DFT results

Compound, Space group, Theory, Result
trigonal TiPdZn, P-3m1, DFT-r2SCAN, Ti 3d orbital occupancy per atom 3.0; mean energy of the filled titanium 3d states measured from the Fermi level -1.97 eV; Pd 4d orbital occupancy per atom 9.2; mean energy of the filled palladium 4d states measured from the Fermi level -4.00 eV; Zn 3d orbital occupancy per atom 10; mean energy of the filled zinc 3d states measured from the Fermi level -7.32 eV
cubic Ac, Fm-3m, DFT-r2SCAN, Ac 6d orbital occupancy per atom 2.3; mean energy of the filled actinium 6d states measured from the Fermi level -0.99 eV; Ac 5f orbital occupancy per atom 0.1; mean energy of the filled actinium 5f states measured from the Fermi level -0.74 eV
triclinic C₉H₉NO₄, P-1, r2SCAN+rVV10, C 2p orbital occupancy per atom 2.7; C 2p-band center vs. VBM (occupied states) -4.63 eV; H 1s orbital occupancy per atom 0.6; H 1s-band center vs. VBM (occupied states) -5.32 eV; O 2p orbital occupancy per atom 4.5; O 2p-band center vs. VBM (occupied states) -3.99 eV
triclinic C₁₆H₁₀BrN₄O₃Re, P-1, r2SCAN+rVV10, N 2p orbital occupancy per atom 3.2; N 2p-band center vs. VBM (occupied states) -5.76 eV; H 1s orbital occupancy per atom 0.7; H 1s-band center vs. VBM (occupied states) -6.52 eV; Br 4p orbital occupancy per atom 5.6; Br 4p-band center vs. VBM (occupied states) -1.41 eV
monoclinic LaBi₃S₆, P2₁/m, r2SCAN+rVV10, La 5d orbital occupancy per atom 1.8; La 4f orbital occupancy per atom 0.2; La 4f-band center vs. VBM (occupied states) -1.56 eV; Bi 6s orbital occupancy per atom 1.9; Bi 6s-band center vs. VBM (occupied states) -9.97 eV; Bi 6p orbital occupancy per atom 2.2
tetragonal Sr₆As₃O₂, I4/mmm, r2SCAN+rVV10, As 4s orbital occupancy per atom 1.8; mean energy of the filled arsenic 4s states measured from the Fermi level -8.91 eV; As 4p orbital occupancy per atom 4.8; mean energy of the filled arsenic 4p states measured from the Fermi level -0.71 eV; O 2p orbital occupancy per atom 5.4; mean energy of the filled oxygen 2p states measured from the Fermi level -2.30 eV
tetragonal LaCo₂B₂N, I4/mmm, DFT-r2SCAN, B 2p orbital occupancy per atom 2.2; mean energy of the filled boron 2p states measured from the Fermi level -4.12 eV; N 2p orbital occupancy per atom 4.0; mean energy of the filled nitrogen 2p states measured from the Fermi level -5.43 eV
rhombohedral LaRh₄O₈, R-3m, DFT-r2SCAN, La 5d orbital occupancy per atom 1.1; mean energy of the filled lanthanum 5d states measured from the Fermi level -4.74 eV; La 4f orbital occupancy per atom 0.3; mean energy of the filled lanthanum 4f states measured from the Fermi level -3.12 eV; Rh 4d orbital occupancy per atom 7.2; mean energy of the filled rhodium 4d states measured from the Fermi level -2.78 eV
hexagonal CeYH₂Br₄, P-6m2, r2SCAN+rVV10, Br 4p orbital occupancy per atom 5.3; Br 4p-band center vs. VBM (occupied states) -3.85 eV
monoclinic VTe₂, C2/m, r2SCAN+rVV10, V 3d orbital occupancy per atom 3.9; mean energy of the filled vanadium 3d states measured from the Fermi level -1.81 eV; Te 5s orbital occupancy per atom 1.9; mean energy of the filled tellurium 5s states measured from the Fermi level -11.17 eV; Te 5p orbital occupancy per atom 4.3; mean energy of the filled tellurium 5p states measured from the Fermi level -2.82 eV
tetragonal VIr₃In₂, P4/mmm, DFT-r2SCAN, In 5p orbital occupancy per atom 2.2; mean energy of the filled indium 5p states measured from the Fermi level -4.64 eV
trigonal Ti₃NbIn₂C₂, P3m1, DFT-r2SCAN, Ti 3d orbital occupancy per atom 2.8; mean energy of the filled titanium 3d states measured from the Fermi level -2.27 eV; Nb 4d orbital occupancy per atom 4.1; mean energy of the filled niobium 4d states measured from the Fermi level -2.73 eV; In 5s orbital occupancy per atom 1.1; mean energy of the filled indium 5s states measured from the Fermi level -5.52 eV
monoclinic CsHgAsSe₃, P2₁/c, r2SCAN+rVV10, Cs 5p orbital occupancy per atom 6.0; Cs 5p-band center vs. VBM (occupied states) -8.05 eV; Hg 5d orbital occupancy per atom 9.9; Hg 5d-band center vs. VBM (occupied states) -6.47 eV; As 4s orbital occupancy per atom 1.8; As 4s-band center vs. VBM (occupied states) -10.53 eV
tetragonal Ba₂NiPd₃Sb₄, P-4m2, DFT-r2SCAN, Ba 5p orbital occupancy per atom 6.0; mean energy of the filled barium 5p states measured from the Fermi level -13.48 eV; Ni 3d orbital occupancy per atom 9.0; mean energy of the filled nickel 3d states measured from the Fermi level -1.37 eV; Pd 4d orbital occupancy per atom 9.4; mean energy of the filled palladium 4d states measured from the Fermi level -3.24 eV
Sc6PtSb2, P-62m, DFT-r2SCAN, Sc 3d orbital occupancy per atom 1.9; mean energy of the filled scandium 3d states measured from the Fermi level -1.80 eV; Pt 5d orbital occupancy per atom 8.9; mean energy of the filled platinum 5d states measured from the Fermi level -3.97 eV; Sb 5s orbital occupancy per atom 1.6; mean energy of the filled antimony 5s states measured from the Fermi level -10.17 eV
TlSnBr5, C2/c, r2SCAN+rVV10, Tl 6s orbital occupancy per atom 2.0; Tl 6s-band center vs. VBM (occupied states) -3.23 eV; Tl 6p orbital occupancy per atom 0.8; Sn 5s orbital occupancy per atom 1.2; Sn 5s-band center vs. VBM (occupied states) -7.73 eV; Sn 5p orbital occupancy per atom 1.9
CuRhF5, C2/c, r2SCAN+U+rVV10, Cu 3d orbital occupancy per atom 9.1; Cu 3d-band center vs. VBM (occupied states) -4.40 eV; Rh 4d orbital occupancy per atom 7.1; Rh 4d-band center vs. VBM (occupied states) -2.04 eV; F 2p orbital occupancy per atom 5.6; F 2p-band center vs. VBM (occupied states) -4.64 eV
tetragonal Sc₂IrPt₃Si₄, P-4m2, DFT-r2SCAN, Sc 3d orbital occupancy per atom 1.8; mean energy of the filled scandium 3d states measured from the Fermi level -2.27 eV; Ir 5d orbital occupancy per atom 8.1; mean energy of the filled iridium 5d states measured from the Fermi level -3.78 eV; Pt 5d orbital occupancy per atom 8.9; mean energy of the filled platinum 5d states measured from the Fermi level -4.96 eV
orthorhombic Ta₃Rh₄Pd, Pmma, DFT-r2SCAN, Ta 5d orbital occupancy per atom 3.8; mean energy of the filled tantalum 5d states measured from the Fermi level -2.84 eV; Rh 4d orbital occupancy per atom 8.2; mean energy of the filled rhodium 4d states measured from the Fermi level -3.03 eV; Pd 4d orbital occupancy per atom 9.1; mean energy of the filled palladium 4d states measured from the Fermi level -3.69 eV
rhombohedral Zr₄CuC₂N, R-3m, DFT-r2SCAN, Zr 4d orbital occupancy per atom 2.8; mean energy of the filled zirconium 4d states measured from the Fermi level -3.01 eV; Cu 3d orbital occupancy per atom 9.7; mean energy of the filled copper 3d states measured from the Fermi level -3.04 eV; C 2p orbital occupancy per atom 3.3; mean energy of the filled carbon 2p states measured from the Fermi level -3.12 eV
Ni3Sb2S2, C2/m, DFT-r2SCAN, Ni 3d orbital occupancy per atom 8.8; mean energy of the filled nickel 3d states measured from the Fermi level -2.41 eV; Sb 5s orbital occupancy per atom 1.8; mean energy of the filled antimony 5s states measured from the Fermi level -9.68 eV; Sb 5p orbital occupancy per atom 3.2; mean energy of the filled antimony 5p states measured from the Fermi level -3.90 eV
orthorhombic SrCu₂Au₁₀, Fmmm, DFT-r2SCAN, Cu 3d orbital occupancy per atom 9.8; mean energy of the filled copper 3d states measured from the Fermi level -2.54 eV; Au 5d orbital occupancy per atom 9.8; mean energy of the filled gold 5d states measured from the Fermi level -4.32 eV
cubic TaNi₄Ir, F-43m, DFT-r2SCAN, Ta 5d orbital occupancy per atom 4.1; mean energy of the filled tantalum 5d states measured from the Fermi level -3.20 eV; Ni 3d orbital occupancy per atom 8.8; mean energy of the filled nickel 3d states measured from the Fermi level -2.33 eV; Ir 5d orbital occupancy per atom 8.0; mean energy of the filled iridium 5d states measured from the Fermi level -3.18 eV
Sc4Sb2AsS, P2/m, DFT-r2SCAN, Sc 3d orbital occupancy per atom 1.8; mean energy of the filled scandium 3d states measured from the Fermi level -2.87 eV; Sb 5s orbital occupancy per atom 1.6; mean energy of the filled antimony 5s states measured from the Fermi level -9.74 eV; Sb 5p orbital occupancy per atom 4.0; mean energy of the filled antimony 5p states measured from the Fermi level -2.82 eV